Calculated properties

According to r²SCAN+rVV10, a 2D sheet of BiSb3Se4Te2 (-0.8% equibiaxial in-plane strain) has an electron affinity of 4.67 eV.

According to GGA-PBE, a 2D sheet of Bi2SrO4 has an electron affinity of 1.95 eV.

According to GGA-PBEsol, a sheet of Ga4Se3S (-1% biaxial strain in its plane) has an electron affinity of 3.68 eV.

According to GGA-PBE, a 2D sheet of MnCl2 has an electron affinity of 4.56 eV.

At the MS2 level, a sheet of VS2 (+3% uniaxial strain in its plane, at right angles to a shortest lattice vector) shows an electron affinity of 5.92 eV.

According to GGA-PBEsol, a 2D sheet of PbI2 has an electron affinity of 3.87 eV.

According to GGA-PBE, a 2D sheet of As2Te3 (-1.5% uniaxial strain along the shortest lattice vector) has an electron affinity of 3.81 eV.

At the GGA-PBEsol level, a 2D sheet of GeP (-1% equibiaxial in-plane strain) shows an electron affinity of 3.98 eV.

According to GGA-PBE, a 2D sheet of PbSe has an electron affinity of 3.33 eV.

According to HSE06@PBE, a sheet of Sn2SeS3 (+0.75% biaxial strain in its plane) has an electron affinity of 5.12 eV.

According to PBE+D4, a 2D sheet of Sb2Te3 has an electron affinity of 4.13 eV.

According to GGA-PBE, a 2D sheet of GeBiSbTe4 (uniaxially strained in-plane by -1%, normal to a shortest lattice vector) (remark: doubtful) has an electron affinity of 4.82 eV.

According to GGA-PBE, a 2D sheet of Bi2OS2 has an electron affinity of 4.16 eV.

According to r²SCAN, a 2D sheet of Bi2SrTe4 has an electron affinity of 4.27 eV.

At the HSE06@PBE level, a 2D sheet of Mo2W2Se3STe4 (remark: doubtful) shows an electron affinity of 3.89 eV.

At the GGA-PBE level, a sheet of Mo2S3Se (remark: doubtful) shows an electron affinity of 4.40 eV.